DFT results

Q: What does DFT-PBE give for the orthorhombic Cd₃Se₂S(100) surface [Imm2] (6.5 Å thick film)?
A: The surface energy γ is 0.3 J/m2.

Q: What does DFT-PBEsol give for the (001) surface of β-Hg [I4/mmm] (13.3 Å film)?
A: The surface energy γ is 0.4 J/m2.

Task: estimate the DFT-PBEsol result for the Li3N-type trisodium nitride(112̄0) surface (8.9 Å thick film).
Answer: surface energy γ 0.3 J/m2

Q: What does DFT-PBEsol give for the trigonal palladium chromium antimonide PdCrSb₂(101̄0) surface [P3̄m1] (10.6 Å thick film)?
A: The surface energy γ is 0.9 J/m2.

Q: What does MS2 give for the (11-20) surface of InAlSb2 [R3m] (6.7 Å film) (remark: doubtful: it includes the strain energy of another functional's geometry)?
A: The surface energy γ is 0.6 J/m2.

Task: estimate the DFT (LDA) result for the trigonal indium gold copper antimonide InAuCuSb(112̄0) surface [P3m1] (8.6 Å thick film) (remark: doubtful: it includes the strain energy of another functional's geometry).
Answer: surface energy γ 1.0 J/m2

Task: estimate the DFT-PBEsol result for the orthorhombic titanium nickel germanide TiNiGe₂(100) surface [Pmn2₁] (5.8 Å thick film).
Answer: surface energy γ 1.3 J/m2

Task: estimate the optB88-vdW result for the (10-10) surface of Ta2NbC3 [P-3m1] (5.5 Å film) (remark: doubtful: it includes the strain energy of another functional's geometry).
Answer: surface energy γ 3.5 J/m2

Task: estimate the PET-OMAD-S (machine-learned potential) result for the monoclinic Pt₃Se₄Te₂(010) surface [C2/m] (3.9 Å thick film).
Answer: surface energy γ 0.6 J/m2

Task: estimate the DFT-r2SCAN result for the (11-20) surface of Lu [P63/mmc] (5.2 Å film).
Answer: surface energy γ 1.2 J/m2

Task: estimate the DFT-PBE result for the orthorhombic scandium niobium silicide ScNbSi₄(010) surface [Amm2] (5.5 Å thick film).
Answer: surface energy γ 1.8 J/m2

Task: estimate the rigid-ion Morse (force field) result for the (100) surface of TiSiO4 [Pmn21] (4.2 Å film).
Answer: surface energy γ 2.4 J/m2